First-principles data

1. Ca2In3Ga [P3m1, #156]: r²SCAN reflectance (λ = 450 nm) 65 %, reflectance (λ = 550 nm) 68 %, reflectance (λ = 633 nm) 68 %, reflectance (λ = 650 nm) 67 %
2. Zr10AlSnSb4 [I422, #97]: r²SCAN minimum aluminum–tin bond distance d_min 2.80 Å, dNN(Zr–Zr) 2.80 Å, minimum zirconium–aluminum bond distance d_min 2.92 Å, minimum zirconium–antimony bond distance d_min 2.94 Å
3. YbAg3Al2 [Cmmm, #65]: r²SCAN average Bader volume of Yb 17.5 Å^3, average Bader volume of Ag 22.7 Å^3, average Bader volume of Al 14.8 Å^3
4. U2OsAl3 [P63/mmc, #194]: r²SCAN calculated band gap including spin-orbit coupling 0.00 eV
5. CsPbAsBr6 [P312]: r2SCAN+rVV10 V/N 40.6 A^3/atom
6. Y4RuCu3 [P4/mmm]: r²SCAN shear modulus 39.0 GPa, elastic modulus (E) 101 GPa, Poisson's ratio (μ) 0.30, calculated density 6.56 g cm⁻³, bulk modulus 82.6 GPa, universal anisotropic index 0.06
7. Rb2GeOSe2 [P-1, #2]: r2SCAN+rVV10 m*_DOS (electrons) 0.41 m0, effective density of states for electrons at room temperature 6.7e+18 per cm³, energy separation between the two lowest conduction bands 1.33 eV, valence-band hole effective mass 2.6 m0, hole DOS mass mdh 3.0 m0, valence-band effective DOS at room temperature 1.3e+20 per cm³
8. ScTaC2 [R-3m, #166]: r²SCAN main component Vzz of the EFG tensor at Sc 0.39 ×10²¹ V/m², η of the EFG at Sc 0.00, magnitude of e²qQ/h at the Sc site 2.05 MHz, maximum scandium nuclear quadrupole resonance (NQR) frequency 0.440 MHz, main component Vzz of the EFG tensor at Ta -7.07 ×10²¹ V/m², η of the EFG at Ta 0.00
9. SrEuBr2F2 [P4mm]: r2SCAN+rVV10 average Bader volume of Sr 17.0 Å^3, average Bader volume of Eu 18.6 Å^3, average Bader volume of Br 32.7 Å^3, average Bader volume of F 13.2 Å^3
10. Sr2Pd5Ga5 [Pmmm, #47]: r²SCAN reflectance (λ = 450 nm) 49 %, reflectance (λ = 550 nm) 56 %, reflectance (λ = 633 nm) 64 %, reflectance (λ = 650 nm) 65 %
11. KInPaCl6 [P-31c, #163]: r2SCAN+rVV10 spin splitting between the valence band edges 1.52 eV, opposite-spin conduction band edge above the CBM 0.34 eV
12. Mo4Al [I4/m, #87]: r²SCAN ⟨ε2^inter⟩ (800–2500 nm) 44
13. RbNaAg2Se2 [P-3m1]: r2SCAN+rVV10 shifted to the HSE06 gap calculated onset energy in excess of the band gap Eg 0.01 eV, direct-transition absorption onset at α = 10 × 10⁴ cm⁻¹ 2.31 eV, direct optical absorption coefficient α at λ = 589 nm 8.1 per μm, theoretical maximum power conversion efficiency of a 0.5 μm thick solar cell from direct absorption 30.9 %
14. TiFePt14 [P4/mmm, #123]: r²SCAN orbital-resolved DOS at EF for Ti 3d (eV⁻¹ per Ti atom) 0.61, orbital-resolved DOS at EF for Fe 3d (eV⁻¹ per Fe atom) 0.41, orbital-resolved DOS at EF for Pt 5d (eV⁻¹ per Pt atom) 0.98
15. LuVO3 [Pnma]: r2SCAN+U shifted to the HSE06 gap RI at 589 nm (along a) 2.32, refractive index nb at 589 nm 2.22, refractive index for 589 nm light polarised parallel to the c-axis 2.37
16. Sr2Ni5Ge4 [C2/m, #12]: r²SCAN bulk elastic modulus 68 GPa
17. MgTaRu2 [P4/mmm, #123]: r²SCAN shear modulus 93.8 GPa, elastic modulus (E) 240 GPa, Poisson's ratio (μ) 0.28, calculated density 11 g cm⁻³, bulk modulus 179 GPa, universal anisotropic index 0.29
18. Y2NiC4 [Ibam]: r²SCAN V/N 13.0 A^3/atom
19. uranium dibismuthide (UBi2) [P4/nmm, #129]: r2SCAN+rVV10 D(EF) with spin-orbit interaction 0.73 per eV per atom
20. BiFe(AsO4)2 [I-4m2]: r2SCAN+U Bi 6s electron count per atom (filled states) 1.9, occupied Bi 6s band centre relative to the VBM -7.49 eV, Bi 6p electron count per atom (filled states) 1.1, occupied Bi 6p band centre relative to the VBM -5.01 eV, Fe 3d electron count per atom (filled states) 5.6, occupied Fe 3d band centre relative to the VBM -7.57 eV
21. Mg3MnO4 [Cmmm]: r2SCAN+U average Bader volume of Mg 4.5 Å^3, average Bader volume of Mn 9.2 Å^3, average Bader volume of O 13.8 Å^3
22. Zr3Ni4Ge4 [Immm, #71]: r²SCAN ε2^inter(0.5 eV) 49, ε2^inter(0.75 eV) 33, ε2^inter(1 eV) 30, ε2^inter(1.25 eV) 30, ε2^inter(1.5 eV) 25, ε2^inter(2 eV) 20
23. LaMn2GeN [Cmcm]: r²SCAN magnitude of e²qQ/h at the Mn site 36.2 MHz, maximum manganese nuclear quadrupole resonance (NQR) frequency 10.0 MHz, main component Vzz of the EFG tensor at Ge 2.45 ×10²¹ V/m², η of the EFG at Ge 0.20, magnitude of e²qQ/h at the Ge site 11.6 MHz, maximum germanium nuclear quadrupole resonance (NQR) frequency 1.93 MHz
24. Cs2SnBrCl3 [I4mm, #107]: r2SCAN+rVV10 CBM effective mass 0.35 m0